With r2SCAN on HSE06 geometries, we obtain for the Se_Si–Clᵢ complex in silicon (Si) (charge 0, spin 1/2, about Cs symmetry, nucleus: Si with 3 Si at 2.33 to 2.36 Å and 1 Se at 2.46 Å, with the most spin, mean of 2 alike) (remark: probably depends on the cell's size; sensitive to the k-mesh) a net unpaired spin inside the atomic Voronoi polyhedron of 0.063 electrons.
With binary-encounter-Bethe (BEB) theory on G0W0 levels//ωB97X-D3(BJ), we obtain for gaseous RuI3 (name: ruthenium triiodide) (remark: not checked against measurements) a 10 eV total electron ionisation (EI) cross-section of 0.394 Å², a 12 eV total electron ionisation (EI) cross-section of 2.75 Å², a 15 eV total electron ionisation (EI) cross-section of 7.08 Å², a 20 eV total electron ionisation (EI) cross-section of 12.5 Å², a 30 eV total electron ionisation (EI) cross-section of 18.7 Å² and a 50 eV total electron ionisation (EI) cross-section of 22.2 Å².